Computed values

scalar-relativistic r²SCAN gives an isolated Lu⁰–Hg⁰ atom pair (lowest electronic state found, spin-unrestricted) a mean-square total spin ⟨S²⟩ at a distance of 1.6 Å of 3.76, a mean-square total spin ⟨S²⟩ at a distance of 1.8 Å of 1.00, a mean-square total spin ⟨S²⟩ at a distance of 2 Å of 0.93, a mean-square total spin ⟨S²⟩ at a distance of 2.2 Å of 0.91, a mean-square total spin ⟨S²⟩ at a distance of 2.4 Å of 0.91 and a mean-square total spin ⟨S²⟩ at a distance of 2.6 Å of 0.90.